Computed values

At the r2SCAN level, the He interstitial in iridium monosilicide (No. 62) (p(He) = 1 bar, compound formation neglected) (remark: not checked against measurements) shows a log10 of the solubility in He atoms per host atom (100 °C) of -54.7, a log10 of the solubility in He atoms per host atom (400 °C) of -33.4 and a log10 of the solubility in He atoms per host atom (800 °C) of -23.5.
According to r2SCAN+rVV10 on rescaled r2SCAN geometries, interstitial He in RhSi (Pnma) (under 1 bar of He, if no compound forms) (remark: not checked against measurements) has a log10 of the solubility in He atoms per host atom (100 °C) of -58.8, a log10 of the solubility in He atoms per host atom (400 °C) of -35.6 and a log10 of the solubility in He atoms per host atom (800 °C) of -24.9.
At the PBEsol on rescaled r2SCAN geometries level, the He interstitial in trinickel silicide (No. 221) (p(He) = 1 bar, compound formation neglected) (remark: not checked against measurements) shows a log10 of the solubility in He atoms per host atom (100 °C) of -74.0, a log10 of the solubility in He atoms per host atom (400 °C) of -43.7 and a log10 of the solubility in He atoms per host atom (800 °C) of -29.7.
At the PBEsol on rescaled r2SCAN geometries level, the He interstitial in elemental tantalum (No. 229) (p(He) = 1 bar, compound formation neglected) (remark: not checked against measurements) shows a log10 of the solubility in He atoms per host atom (100 °C) of -51.3, a log10 of the solubility in He atoms per host atom (400 °C) of -30.8 and a log10 of the solubility in He atoms per host atom (800 °C) of -21.3.
At the r2SCAN+rVV10 on rescaled r2SCAN geometries level, the He interstitial in gold dialuminide (No. 225) (p(He) = 1 bar, compound formation neglected) (remark: not checked against measurements) shows a log10 of the solubility in He atoms per host atom (100 °C) of -21.4, a log10 of the solubility in He atoms per host atom (400 °C) of -14.8 and a log10 of the solubility in He atoms per host atom (800 °C) of -11.8.